Compound	Space group	Theory	Energy of formation [eV/atom]
TiNbBi	P4/nmm, no. 129	SevenNet-0 (machine-learned potential)	0.0